First-principles data

| Formula | Space group | Case | Functional | Result |
|---|---|---|---|---|
| Ga<sub>2</sub>PdIrSr | I-4m2, No. 119 | - | PBEsol | N(E) within ~0.2 eV of E<sub>F</sub> 0.459 states/eV per atom; G<sub>Hill</sub> 44.05 GPa; Hill-averaged Young's modulus 113.9 GPa; elastic stiffness constant C<sub>11</sub> 139.9 GPa; elastic stiffness constant C<sub>12</sub> 73.30 GPa; elastic stiffness constant C<sub>13</sub> 69.19 GPa |
| VRuTaO6 | P42nm | - | AM05 | magnetic moment per atom 0.00 Bohr magnetons per atom |
| CdMg<sub>3</sub>S<sub>3</sub>Se | Cm, No. 8 | - | r2SCAN | average distance from Cd to its 4 nearest neighbors 2.560 angstrom; average distance from Mg to its 4 nearest neighbors 2.489 angstrom |
| PdGe | P2<sub>1</sub>3, No. 198 | at 10 GPa | PBEsol | N(E) within ~0.2 eV of E<sub>F</sub> 0.317 states/eV per atom |
| ordered AlP<sub>0.5</sub>As<sub>0.5</sub> | P3m1, No. 156 | (0001) biaxial strain, ε = +2.4% | GFN1-xTB (tight binding) | lowest Γ-point phonon frequency excluding acoustic modes (imaginary reported as negative) 70.89 cm⁻¹ |
| ZnMg<sub>2</sub>O<sub>3</sub> | P-3m1, No. 164 | same cell size and shape as Mg<sub>2</sub>CdO<sub>3</sub> | r2SCAN | average nearest-neighbor distance ⟨d<sub>NN</sub>⟩ 2.185 angstrom; average Zn-site bond length (6 nearest neighbors) 2.212 angstrom |
| Ir2PdGa3 | P4/mmm | +4.5% shear strain between [100] and [001] | r2SCAN | N(E) within ~0.2 eV of E<sub>F</sub> 0.219 states/eV per atom; E(ε) − E(0) 4.358 meV atom⁻¹; shear stress 2.366 GPa |
| Ti2V2W3 | R-3m | - | r²SCAN+D3(BJ) | average volume per atom 15.0 A^3/atom |